DFT results

1. GaAs (F-43m), interstitial O at the Ga core of the perfect 60° dislocation, Burgers vector 1/2⟨110⟩, line along ⟨110⟩, glide plane (111), core structure: glide set, with a 5/7 ring and a single period, one defect per 16.0 Å of line: DFT (r2SCAN) (remark: this method missed its lab check in Si) Eb to the dislocation (q = 0, Eb > 0 attractive) 2.30 eV
2. InP (F-43m, No. 216), iron on the indium sublattice at the P-core 30° Shockley partial dislocation, Burgers vector 1/6⟨112⟩, line along ⟨110⟩, glide plane (111), core structure: glide set, with its core atoms paired along the line, one defect per 16.7 Å of line: HSE06 on r2SCAN geometries (remark: the same calculation in r2SCAN missed its lab check in Si; includes the potential of a charged line, which depends on the cell) defect–dislocation binding energy at EF = EV + 0.55 eV, positive for attraction 0.30 eV, defect–dislocation binding energy at EF = EV + 1.29 eV, positive for attraction 0.36 eV